Calculated properties

According to RPBE, CuPt-ordered In₀.₅Ga₀.₅Sb [No. 160] has a volume of 34.5 Å³ per atom. At the PET-MAD-S 1.6 (machine-learned potential) level, Sc₃BN₄ [No. 166] shows a volume of 9.9 Å³ per atom.